DFT results

r2SCAN meta-GGA predicts that a defect pair of a zinc-site vacancy and nitrogen at the oxygen position in monoclinic InGaZnO₄ [P2/m] (an ordered alloy) (remark: N_O–v_Zn(-3) can rearrange into a lower defect; N_O–v_Zn can rearrange into a lower defect; at or just beyond a band edge in HSE06) has an E(-2/-3) - E_VBM of 2.37 eV.

r2SCAN+rVV10 predicts that the (001) surface of CaHI [P4/nmm] (ending in I over Ca) has a shift of the outer I atoms toward the vacuum, relative to the slab midplane of 0.01 Å.

r2SCAN with HSE06 band edges predicts that oxygen at the sulfur position in tetragonal GeS₂ [I4̄2d] (in the growth that favours it most) (remark: further charges may be stable) has a formation energy in the +1 charge state with the Fermi level at the valence band maximum of 0.33 eV and a formation energy in the 0 charge state with the Fermi level at the valence band maximum of 0.45 eV.

r2SCAN meta-GGA gives the rhombohedral Sc₃ZrAl₈ (101̄1) surface [R3m] (outermost layer Sc, subsurface 3 Al, Sc, Al and Zr) a workfunction of 3.78 eV.

HSE06 hybrid DFT gives the (001) surface of Ge5Si11 [P1] (ending in Si over Ge, Si and Ge, from the bulk band edges) an electron affinity (EA) of 3.91 eV.

HSE06 hybrid DFT gives the orthorhombic Ba₂SnS₃F₂ (011) surface [Pnma] (outermost layer Ba, subsurface S, from the bulk band edges) an electron affinity (EA) of 2.15 eV.

r2SCAN with HSE06 band edges predicts that N on Si's site in SiB3 [Imma] (site 8i at 0.23 0.25 0.56, in the growth that favours it most) (remark: further charges may be stable) has a formation energy in the +1 charge state with the Fermi level at the valence band maximum of 3.97 eV, a formation energy in the 0 charge state with the Fermi level at the valence band maximum of 3.47 eV and a formation energy in the -1 charge state with the Fermi level at the valence band maximum of 4.71 eV.

r2SCAN+rVV10 gives rhombohedral Zn₄TeSe₃ [R3m] an E_form of -0.73 eV atom⁻¹.

HSE06 hybrid DFT predicts that cobalt at the lanthanum position in hexagonal La₂O₃ has an E(-2/-3) - E_VBM of 4.71 eV and an E_CBM - E(-2/-3) of 0.57 eV.

RPA+ on r2SCAN's orbitals predicts that a cation–anion Schottky pair in NaCl (rock-salt) has a formation energy with the defects far apart and fully ionised of 2.33 eV.

r2SCAN with HSE06 band edges gives nitrogen at the oxygen position in monoclinic AgPO₃ [P2₁/c] (site 4e at 0.43 0.63 0.29) (remark: further charges may be stable) an unpaired-electron count n_unp at a net charge of 0 of 1 and an unpaired-electron count n_unp at a net charge of -1 of 0.00.

r2SCAN meta-GGA gives the monoclinic Sn₃(PO₄)₂ (102̄) surface [P2₁/c] (outermost layer O, subsurface O and 2 Sn, from the bulk band edges) an electron affinity (EA) of 2.59 eV.